Computed values

| Formula | Space group | System | Functional | Result |
|---|---|---|---|---|
| alpha-aluminium oxide | R-3c | substitutional bismuth on the aluminum site, charge -1, spin 1/2, about C3 symmetry, nucleus: Al with 6 O at 1.88 to 1.99 Å, 3.2 Å from the atom with the most spin | HSE | quadrupole coupling constant CQ(²⁷Al) 2.25 MHz; η 0.00; ∫(ρ↑ − ρ↓) dV over the atom's Voronoi cell 0.030 electrons; p contribution to the site's PAW-sphere spin magnetisation 0.001 electrons; d contribution to the site's PAW-sphere spin magnetisation 0.002 electrons |
| wurtzite aluminum nitride | P6_3mc | (B_Al–Li_Al) defect complex, charge 0, spin 1, about C1 symmetry, nucleus: Al with 4 N at 1.87 to 1.91 Å, 3.03 Å from the atom with the most spin | DD-PBE0 on HSE06 geometries | quadrupole coupling constant CQ(²⁷Al) 4.98 MHz; ∫(ρ↑ − ρ↓) dV over the atom's Voronoi cell -0.001 electrons |